DFT results

Compound & Symmetry & Case & Theory & Remark & Result & measured \\
\hline
BaCu$_2$S$_2$ (barium copper sulfide) & I4/mmm, No. 139 & +2% axial strain in the [100] direction & GGA-PBEsol & without LO-TO splitting & highest zone-center phonon frequency 298 cm⁻¹ & - \\
RuRhAl2 & P4/mmm & +2% uniaxial strain along [110] & MACE-MPA-0 (machine-learned potential) & without LO-TO splitting & highest zone-center phonon frequency 353 cm⁻¹ & - \\
manganese monosulfide & Fm-3m, No. 225 & - & PBE+SOC & not the ground state & net magnetic moment 2.1 μB per atom & - \\
Sr2ScTaO6 & P4/mmm & - & SevenNet-0 (machine-learned potential) & without LO-TO splitting & highest zone-center phonon frequency 772 cm⁻¹ & - \\
Si$_3$H & P-3m1, No. 164 & +2% (0001) biaxial strain & PBEsol0 & - & theoretical smallest direct gap 2.484 eV & - \\
gamma-titanium monohydride & P4$_2$/mmc, No. 131 & +1.2% (001) biaxial strain & GGA-PBEsol & - & theoretical band gap 0.0 eV & - \\
ZnSe & F-43m & on the lattice of ZnS & GGA-PBE & - & theoretical band gap 1.8 eV & unstrained ZnSe (wurtzite, P63mc): band gap 2.8 eV (0 K, direct) \\
NbZrC$_2$ (niobium zirconium carbide) & R-3m, No. 166 & fixed HfZrC$_2$ cell & LDA & - & theoretical band gap 0.0 eV & - \\
GeTe & P63/mmc & - & optB88-vdW & - & energy relative to the rocksalt structure 55.11 meV/atom & - \\
CuPt-ordered InGaSb2 & R3m & - & MACE-MPA-0+D3(BJ) (machine-learned potential) & - & volume 32 Å³ per atom & - \\
WMoSe$_3$Te & - & nanosheet, +1.5% in-plane uniaxial strain perpendicular to the shortest lattice vector, other dimensions fixed & HSE06@PBE & - & theoretical smallest direct gap 1.752 eV & - \\
Li$_2$TaSbO$_6$ & P4/m, No. 83 & - & GGA-PBE & - & mean electron effective mass 0.35 electron masses & - \\
YCu$_4$Al$_8$ intermetallic & I4/mmm, No. 139 & -1.5% axial strain in the [110] direction & GGA-PBE & - & mean transverse strain 0.364 % & - \\
W$_6$PtAl intermetallic & Pm-3, No. 200 & +1.5% (001) biaxial strain & PET-OMAD-S (machine-learned potential) & - & energy relative to the unstrained cell 12.46 meV/atom; mean in-plane stress, positive in tension 8.421 GPa & - \\
NbSnC$_2$ (niobium tin carbide) & P-4m2, No. 115 & - & MACE-MPA-0 (machine-learned potential) & - & formation energy 0.5 eV per atom & - \\
Mg$_2$GeSiO$_6$ & R3, No. 146 & - & SevenNet-0 (machine-learned potential) & - & volume 10 Å³ per atom & - \\
La$_2$FeAlO$_6$ (lanthanum iron aluminum oxide) & R-3, No. 148 & -4.5% axial strain in the [0001] direction & GGA-PBEsol & - & net magnetic moment 0.1 μB per atom & - \\
AuGe$_2$ (gold germanide) & Fm-3m, No. 225 & - & LAK & - & theoretical band gap 0.0 eV & - \\
NbWSi$_2$ (niobium tungsten silicide) & Pmmm, No. 47 & at 3 GPa & revPBE & - & density of states within about 0.2 eV of the Fermi level 0.572 states/eV per atom; mean Fermi velocity 6.352 10⁵ m/s & - \\
IrCuAl2 & P4mm & - & BLYP & - & formation energy -0.5 eV per atom & - \\
alpha-trilithium hexahydroaluminate & - & +1% axial strain in the [0001] direction & HSE06@PBE & - & theoretical smallest direct gap 4.900 eV & - \\
HfNbTi$_2$Si$_4$ (hafnium niobium titanium silicide) & Pmmm, No. 47 & at 5 GPa & GGA-PBEsol & - & density of states within about 0.2 eV of the Fermi level 0.550 states/eV per atom & - \\
Fe$_2$Co$_2$Au$_3$ intermetallic & I4mm, No. 107 & - & EAM (force field) & doubtful: it relaxed to a cell whose proportions differ from the given one's by over 8% & bulk modulus 162 GPa & - \\
SnPtS$_3$Se & P3m1, No. 156 & -0.8% (0001) biaxial strain & optB88-vdW & - & energy relative to the unstrained cell 1.536 meV/atom; mean in-plane stress, positive in tension -1.388 GPa & - \\